First-principles data

DFT (PBEsol) run on single Rh adatom on the Ru(10-10) surface (remark: the same calculation in r2SCAN+rVV10 missed its lab check on barriers) finished: adatom migration barrier for hopping in the most favourable direction = 0.487 eV, hopping diffusion barrier along the second easiest direction = 1.367 eV
r2SCAN+rVV10 run on lone molybdenum atom on copper (100) carrying 25% of a monolayer of nitrogen (remark: not checked against measurements; the search for paths was incomplete; the adatom is metastable, as it's lower once it enters or rearranges the surface; the added element's arrangement is assumed) finished: adatom migration barrier for hopping in the most favourable direction = 1.252 eV
DFT (PBEsol) run on single Mo adatom on Mo(110) with the in-plane lattice expanded by 1.5% in both directions (remark: not checked against measurements) finished: adatom migration barrier for hopping in the most favourable direction = 0.602 eV